r²SCAN+rVV10 gives KYAgTe4 in P4/nmm a net magnetic moment μ of 0.00 μ_B/atom.

DFT-r2SCAN predicts that HoRhIn in P-62m (remark: 4f moments left out) has a net magnetic moment μ of 0.00 μ_B/atom.

DFT-r2SCAN predicts that KPt2Zn2 in I4/mmm has a net magnetic moment μ of 0.00 μ_B/atom.

DFT-HSE06 predicts that Ba2ScOsO6 in Fm-3m has a net magnetic moment μ of 0.00 μ_B/atom.

r²SCAN+U predicts that Ag3FeOF4 in Pc has a net magnetic moment μ of 0.00 μ_B/atom.

DFT-r2SCAN gives Pt2Si in Fm-3m a net magnetic moment μ of 0.00 μ_B/atom.

r²SCAN+rVV10 gives MnS in P4/nmm a net magnetic moment μ of 0.00 μ_B/atom.

r²SCAN+rVV10 predicts that CaMg5As4 in P-3m1 has a net magnetic moment μ of 0.00 μ_B/atom.